Simulation summary

crystal, case, theory, remark, result
unsupported 4-cation-layer (111) slab cleaved from ferroelectric o-ZrO2 (Pca21), "polar axis c, with 4 H2O taken up on each face and 1 × (H⁺ taken off on the positive face and H⁺ added on the negative face) per 46 Å² cell", r2SCAN+rVV10, not checked against measurements, mean cation–anion bond length in cation layer 1 (numbered from the positively polarized face) 2.170 angstrom; mean cation–anion bond length in cation layer 2 (numbered from the positively polarized face) 2.151 angstrom; mean cation–anion bond length in cation layer 3 (numbered from the positively polarized face) 2.148 angstrom; mean cation–anion bond length in cation layer 4 (numbered from the positively polarized face) 2.148 angstrom
free-standing (100) slab of monoclinic (P21/c) HfO2 with 6 cation layers, with 1 × (3 O replaced by 2 N) on each face per 27 Å² cell, r2SCAN+rVV10, not checked against measurements, average nearest-neighbour bond length in cation plane 1 starting from the higher-vacuum-level face 2.045 angstrom; average nearest-neighbour bond length in cation plane 2 starting from the higher-vacuum-level face 2.139 angstrom; average nearest-neighbour bond length in cation plane 3 starting from the higher-vacuum-level face 2.127 angstrom; average nearest-neighbour bond length in cation plane 4 starting from the higher-vacuum-level face 2.126 angstrom; average nearest-neighbour bond length in cation plane 5 starting from the higher-vacuum-level face 2.141 angstrom; average nearest-neighbour bond length in cation plane 6 starting from the higher-vacuum-level face 2.041 angstrom
a free-standing (011) film of 16 cation layers cut from monoclinic (P21/c) Hf0.5Zr0.5O2, "Hf and Zr in alternate planes, bare", r2SCAN+rVV10, not checked against measurements, average nearest-neighbour bond length in cation plane 1 starting from the higher-vacuum-level face 2.070 angstrom; average nearest-neighbour bond length in cation plane 2 starting from the higher-vacuum-level face 2.126 angstrom; average nearest-neighbour bond length in cation plane 3 starting from the higher-vacuum-level face 2.132 angstrom; average nearest-neighbour bond length in cation plane 4 starting from the higher-vacuum-level face 2.136 angstrom; average nearest-neighbour bond length in cation plane 5 starting from the higher-vacuum-level face 2.134 angstrom; average nearest-neighbour bond length in cation plane 6 starting from the higher-vacuum-level face 2.134 angstrom